Computed values

PbGeGa2F10 (space group No. 5) / hybrid DFT (HSE06) (remark: doubtful: it includes the strain energy of another functional's geometry) / energy of mixing from PbGaF5 and GeGaF5 in the C2/c structure 13.45 meV/atom